* ordered MoS0.5Se1.5, freestanding sheet, uniaxially strained by +2% along a shortest lattice vector: r²SCAN (remark: doubtful) electron affinity 4.03 eV
* GeSb2SeTe3, freestanding sheet, uniaxially strained in-plane by +3.6%, normal to a shortest lattice vector, remaining dimensions unchanged: GGA-PBE (remark: doubtful) electron affinity 5.52 eV